Q: What does DFT-r2SCAN give for Cl_C in B₄C (tetraboron carbide) (#8) (2a site, CN = 4 (B), d_avg = 1.56 Å) (remark: this charge state isn't settled)?
A: The m_loc(Cl), q = +2, PAW-sphere projection is 0.00 μ_B.